Simulation summary

orthorhombic Rb2CuTaS4 in Fddd, hole transport by r2SCAN with spin–orbit coupling → highest power factor normalised by the relaxation time at 300 K 16 ×10¹⁰ W/(m K² s), highest power factor normalised by the relaxation time at 600 K 26 ×10¹⁰ W/(m K² s), highest power factor normalised by the relaxation time at 900 K 29 ×10¹⁰ W/(m K² s)